Crystal & Symmetry & System & Method & Result \\
\hline
Ga$_5$AgSe$_8$ & C2, no. 5 & - & r²SCAN & m$_e$* 0.19 m₀ \\
PdK$_2$Sb$_2$ & Cmcm, no. 63 & 121Sb Mössbauer spectrum & r²SCAN+rVV10 & δ(Sb) relative to InSb -0.04 mm/s; antimony nuclear quadrupole coupling e²Qq -9.96 mm/s; EFG tensor eigenvalue V$_{zz}$ for Sb 22.7 ×10²¹ V/m²; Sb quadrupolar asymmetry parameter η$_Q$ 0.05 \\
Ru$_4$MgSr$_{10}$O$_{20}$ & I4/m, no. 87 & - & r²SCAN & EFG tensor eigenvalue V$_{zz}$ for Mg -0.51 ×10²¹ V/m²; Mg quadrupolar asymmetry parameter η$_Q$ 0.00; Mg quadrupolar coupling magnitude 2.47 MHz; frequency of the uppermost Mg NQR line 0.740 MHz; EFG tensor eigenvalue V$_{zz}$ for Ru 4.93 ×10²¹ V/m²; Ru quadrupolar asymmetry parameter η$_Q$ 0.66 \\
Sr5Au2In & I4/mcm & - & r²SCAN & incompressibility 29 GPa \\
SnRh$_2$Y$_6$ & Immm, no. 71 & - & r²SCAN & small-sphere absorption in water over the 400–700 nm range 17 μm²/μm³; small-sphere absorption in water over the 700–1350 nm range 5.6 μm²/μm³ \\
GaCaAs & Cmcm, no. 63 & - & r²SCAN & elastic constant C$_{11}$ 127 GPa; elastic constant C$_{12}$ 20.1 GPa; elastic constant C$_{13}$ 25.4 GPa; elastic constant C$_{22}$ 116 GPa; elastic constant C$_{23}$ 28.7 GPa; elastic constant C$_{33}$ 125 GPa \\
La2MgIn & Pmmm & - & r²SCAN & orbital-resolved DOS at E$_F$ for La 5d (eV⁻¹ per La atom) 1.05; orbital-resolved DOS at E$_F$ for La 4f (eV⁻¹ per La atom) 0.098; orbital-resolved DOS at E$_F$ for In 5s (eV⁻¹ per In atom) 0.043; orbital-resolved DOS at E$_F$ for In 5p (eV⁻¹ per In atom) 0.59 \\
Rh$_8$ScCa$_3$ & R3m, no. 160 & - & r²SCAN & elastic constant C$_{11}$ 228 GPa; elastic constant C$_{12}$ 109 GPa; elastic constant C$_{13}$ 106 GPa; elastic constant C$_{33}$ 240 GPa; elastic constant C$_{44}$ 49.5 GPa; elastic constant C$_{14}$ -12.9 GPa \\
Rb3Tl3MgCl8 & R-3m & - & r²SCAN+rVV10 shifted to the HSE06 gap & direct-transition absorption onset at α = 1 × 10⁴ cm⁻¹ 4.92 eV; calculated absorption threshold measured from the band-gap energy 0.12 eV; direct-transition absorption onset at α = 10 × 10⁴ cm⁻¹ 5.15 eV; α$_{direct}$ at λ = 589 nm 0.00 per μm; theoretical maximum power conversion efficiency of a 0.5 μm thick solar cell from direct absorption 0.0 % \\
PuTlNa$_2$Cl$_8$ & P2/m, no. 10 & - & r²SCAN+rVV10 & energy above the hull (EAH) 50 meV atom⁻¹; energy of cohesion 3.40 eV/atom; mass density 4.00 g cm⁻³; E$_{form}$ (SOC) -1.811 eV/atom \\
GaZnNi & Amm2, no. 38 & - & r²SCAN & ΔH$_f$ -0.3 eV/atom \\
MnEr$_2$C$_4$ & P-1, no. 2 & - & r²SCAN & Er 5d orbital occupancy per atom 1.9; normalized first moment of the occupied Er 5d projected density of states about E$_F$ -3.97 eV; Mn 3d orbital occupancy per atom 5.7; normalized first moment of the occupied Mn 3d projected density of states about E$_F$ -2.48 eV; C 2p orbital occupancy per atom 3.2; normalized first moment of the occupied C 2p projected density of states about E$_F$ -4.97 eV \\
Ga$_2$CuIrBa & P4/mmm, no. 123 & - & r²SCAN & unscreened Drude plasma frequency ħω_p 2.86 eV; smallest principal value of unscreened ħω_p 2.53 eV; ħω of the lowest plasmon 12.25 eV; solar absorptance α$_s$ (opaque) 62 %; luminous transmittance of a 10 nm thick film 33 %; energy width ΔE of the hyperbolic window 0.00 eV \\
Fe$_2$CrV$_3$ & P4/mmm, no. 123 & - & r²SCAN & (ρλ)_max (worst transport axis) 11.1 ×10⁻¹⁶ Ω m²; transport spin polarization P$_t$ 28 % \\
TiTeO3F2 & P21/m & - & r²SCAN+rVV10 & shortest Ti–O distance 1.81 Å; shortest Ti–F distance 1.83 Å; shortest Te–O distance 1.88 Å \\
Co$_6$Ge$_5$ & C2/m, no. 12 & - & r²SCAN & d$_{NN}$(Co–Co) 2.28 Å; shortest Co–Ge distance 2.33 Å \\
SrP5 & Pnma & - & r²SCAN & EFG tensor eigenvalue V$_{zz}$ for Sr -3.07 ×10²¹ V/m²; Sr quadrupolar asymmetry parameter η$_Q$ 0.39; Sr quadrupolar coupling magnitude 22.6 MHz; frequency of the uppermost Sr NQR line 3.72 MHz \\
Zn$_2$Au$_4$LaCa & P4/mmm, no. 123 & - & r²SCAN & total DOS at the Fermi energy calculated with SOC 0.44 per eV per atom \\
Pd$_4$Sr$_4$O$_{11}$ & P1, no. 1 & - & HSE & calculated VBM–CBM gap 0.5 eV \\
orthorhombic MgKCl$_3$ & - & - & r²SCAN & dE_g/dP 186 meV/GPa; calculated ∂E$_g$/∂(ln V) -6.54 eV; calculated V(∂E$_g$^dir/∂V) -6.55 eV; bulk modulus of elasticity 35.2 GPa \\
Zr3Ir2CuAl3 & P-62m & - & r²SCAN & EFG tensor eigenvalue V$_{zz}$ for Zr 7.82 ×10²¹ V/m²; Zr quadrupolar asymmetry parameter η$_Q$ 0.07; Zr quadrupolar coupling magnitude 33.3 MHz; frequency of the uppermost Zr NQR line 9.97 MHz; EFG tensor eigenvalue V$_{zz}$ for Cu 3.48 ×10²¹ V/m²; Cu quadrupolar asymmetry parameter η$_Q$ 0.00 \\
Ga$_5$LaCa$_4$ & P4/mmm, no. 123 & - & r²SCAN & Fermi-level density of states 0.50 per eV per atom \\
Sn$_3$Pd$_2$Mg$_3$ & Cmcm, no. 63 & - & r²SCAN & volume per atom 21 Å3/atom \\
ZnRhHf$_4$ & P4/mmm, no. 123 & - & r²SCAN & bare plasma frequency ω$_{pl}$ 4.03 eV; Fermi-surface rms average of v$_F$ 4.63 ×10⁵ m/s; figure of merit ρ$_{0λ}$ 14.5 ×10⁻¹⁶ Ω m²; ω$_p$,min 2.99 eV; maximum plasma energy ħω_p 4.46 eV; ρλ along the most favorable axis 12.1 ×10⁻¹⁶ Ω m² \\